DFT results

At the PBEsol level, neutral V$_\text{Ge}$ (site 1 of 5) in SnGe$_5$N$_8$ (space group Pm, monoclinic) (supercell of 28 atoms) shows a net spin moment of the cell of 4 μB.
According to PBE, a PtPdSi$_2$(100) slab (space group Pmn2$_1$, orthorhombic) (3.6 Å thick film) has a density of states within about 0.2 eV of the Fermi level of 0.652 states/eV per atom.